an O vacancy near the interface of monoclinic HfO2(001) on amorphous SiO2, 0.8 Å into the monoclinic HfO2 from interface 2, at a site bonded to 2 Hf by HSE06 (remark: one site in one model; shallow levels aren't counted) → lowest-energy charge state with the Fermi level at the valence-band maximum of monoclinic HfO2 2 e, lowest-energy charge state with EF at the CBM of monoclinic HfO2 -1 e